[DFT-r2SCAN] SnH2F2 [C2/c], P = 4 GPa (remark: doubtful): me* = 0.80 m₀
[DFT-r2SCAN] GaSc2N3 [Imm2]: me* = 0.72 m₀
[rVV10] C16H10ZnN4O2 [P-1], P = 4 GPa (remark: doubtful): me* = 4.33 m₀
[OFR2] As2SnTeSe4 [P1] (remark: doubtful): me* = 0.62 m₀